[r2SCAN+U] triclinic Cl₄F₂K₂Pu in P1̄, no. 2: number of electrons in occupied 3p states per K atom = 6.0, occupied K 3p band center relative to the valence band maximum = -11.42 eV, number of electrons in occupied 6d states per Pu atom = 1.4, occupied Pu 6d band center relative to the valence band maximum = -2.64 eV, number of electrons in occupied 5f states per Pu atom = 4.7, occupied Pu 5f band center relative to the valence band maximum = -1.53 eV
[r2SCAN] hexagonal C₂CuHf₄Sn in P6̄m2, no. 187: number of electrons in occupied 5d states per Hf atom = 3.0, barycentre of the filled part of the Hf 5d band referenced to the Fermi energy = -2.98 eV, number of electrons in occupied 3d states per Cu atom = 9.7, barycentre of the filled part of the Cu 3d band referenced to the Fermi energy = -3.27 eV, number of electrons in occupied 5s states per Sn atom = 1.4, barycentre of the filled part of the Sn 5s band referenced to the Fermi energy = -7.82 eV
[r2SCAN] NdZnIn in P63/mmc: number of electrons in occupied 5p states per In atom = 2.8, barycentre of the filled part of the In 5p band referenced to the Fermi energy = -1.76 eV
[r2SCAN] tetragonal GaSr₂Zn in P4/mmm, no. 123: number of electrons in occupied 3d states per Zn atom = 10, barycentre of the filled part of the Zn 3d band referenced to the Fermi energy = -7.18 eV, number of electrons in occupied 4s states per Ga atom = 1.7, barycentre of the filled part of the Ga 4s band referenced to the Fermi energy = -5.64 eV, number of electrons in occupied 4p states per Ga atom = 2.8, barycentre of the filled part of the Ga 4p band referenced to the Fermi energy = -1.04 eV
[r2SCAN+rVV10] orthorhombic Br₇Li₃Sr₂ in Cmc2₁, no. 36: number of electrons in occupied 4p states per Br atom = 5.8, occupied Br 4p band center relative to the valence band maximum = -1.55 eV
[r2SCAN] tetragonal AsNbOY in P4/nmm, no. 129: number of electrons in occupied 4d states per Y atom = 1.4, barycentre of the filled part of the Y 4d band referenced to the Fermi energy = -4.12 eV, number of electrons in occupied 4d states per Nb atom = 4.3, barycentre of the filled part of the Nb 4d band referenced to the Fermi energy = -1.95 eV, number of electrons in occupied 4s states per As atom = 1.6, barycentre of the filled part of the As 4s band referenced to the Fermi energy = -10.94 eV
[r2SCAN+rVV10] triclinic C₂₀H₁₅BrN₂OS in P1̄, no. 2: number of electrons in occupied 2p states per C atom = 2.8, occupied C 2p band center relative to the valence band maximum = -4.97 eV, number of electrons in occupied 1s states per H atom = 0.7, occupied H 1s band center relative to the valence band maximum = -6.04 eV, number of electrons in occupied 2p states per O atom = 4.6, occupied O 2p band center relative to the valence band maximum = -3.57 eV
[r2SCAN] orthorhombic AlF₅Sn in Immm, no. 71: number of electrons in occupied 3p states per Al atom = 0.5, occupied Al 3p band center relative to the valence band maximum = -5.31 eV, number of electrons in occupied 5s states per Sn atom = 1.9, occupied Sn 5s band center relative to the valence band maximum = -3.01 eV, number of electrons in occupied 5p states per Sn atom = 0.6, occupied Sn 5p band center relative to the valence band maximum = -5.03 eV
[r2SCAN] orthorhombic AlBIr₂Y in Cmcm, no. 63: number of electrons in occupied 4d states per Y atom = 2.0, barycentre of the filled part of the Y 4d band referenced to the Fermi energy = -2.77 eV, number of electrons in occupied 5d states per Ir atom = 8.0, barycentre of the filled part of the Ir 5d band referenced to the Fermi energy = -3.25 eV, number of electrons in occupied 3p states per Al atom = 2.2, barycentre of the filled part of the Al 3p band referenced to the Fermi energy = -3.38 eV
[r2SCAN+rVV10] cubic Gd₃I₃Si in I4₁32, no. 214: number of electrons in occupied 5d states per Gd atom = 2.2, barycentre of the filled part of the Gd 5d band referenced to the Fermi energy = -3.04 eV, number of electrons in occupied 4f states per Gd atom = 7.0, barycentre of the filled part of the Gd 4f band referenced to the Fermi energy = -6.15 eV, number of electrons in occupied 3p states per Si atom = 3.1, barycentre of the filled part of the Si 3p band referenced to the Fermi energy = -2.15 eV
[r2SCAN] La2PtAgZn in P21/m: number of electrons in occupied 5d states per La atom = 2.3, barycentre of the filled part of the La 5d band referenced to the Fermi energy = -2.16 eV, number of electrons in occupied 4f states per La atom = 0.2, barycentre of the filled part of the La 4f band referenced to the Fermi energy = -2.08 eV, number of electrons in occupied 5d states per Pt atom = 8.9, barycentre of the filled part of the Pt 5d band referenced to the Fermi energy = -3.58 eV
[r2SCAN] tetragonal Ag₂NiS₄V in P4̄2m, no. 111: number of electrons in occupied 4d states per Ag atom = 9.7, occupied Ag 4d band center relative to the valence band maximum = -4.29 eV, number of electrons in occupied 3d states per Ni atom = 8.6, occupied Ni 3d band center relative to the valence band maximum = -2.30 eV, number of electrons in occupied 3d states per V atom = 3.9, occupied V 3d band center relative to the valence band maximum = -3.19 eV
[r2SCAN+rVV10] monoclinic AcCl₅LiRb in C2/c, no. 15: number of electrons in occupied 4p states per Rb atom = 6.0, occupied Rb 4p band center relative to the valence band maximum = -8.07 eV, number of electrons in occupied 6d states per Ac atom = 1.5, number of electrons in occupied 5f states per Ac atom = 0.5, occupied Ac 5f band center relative to the valence band maximum = -0.77 eV, number of electrons in occupied 3p states per Cl atom = 5.5
[r2SCAN+rVV10] tetragonal Te₄Zr in P4/mcc, no. 124: number of electrons in occupied 4d states per Zr atom = 3.0, barycentre of the filled part of the Zr 4d band referenced to the Fermi energy = -2.60 eV, number of electrons in occupied 5s states per Te atom = 1.9, barycentre of the filled part of the Te 5s band referenced to the Fermi energy = -11.25 eV, number of electrons in occupied 5p states per Te atom = 4.2, barycentre of the filled part of the Te 5p band referenced to the Fermi energy = -2.88 eV
[r2SCAN] Y2Pd2Sn in Cmmm: number of electrons in occupied 4d states per Y atom = 1.9, barycentre of the filled part of the Y 4d band referenced to the Fermi energy = -2.47 eV, number of electrons in occupied 4d states per Pd atom = 9.3, barycentre of the filled part of the Pd 4d band referenced to the Fermi energy = -3.40 eV, number of electrons in occupied 5s states per Sn atom = 1.4, barycentre of the filled part of the Sn 5s band referenced to the Fermi energy = -7.57 eV
[r2SCAN+U+rVV10] trigonal AgBr₆MnSc in P3̄1c, no. 163: number of electrons in occupied 4d states per Ag atom = 9.9, occupied Ag 4d band center relative to the valence band maximum = -2.12 eV, number of electrons in occupied 3d states per Mn atom = 5.2, occupied Mn 3d band center relative to the valence band maximum = -3.42 eV, number of electrons in occupied 3d states per Sc atom = 1.5, number of electrons in occupied 4p states per Br atom = 5.5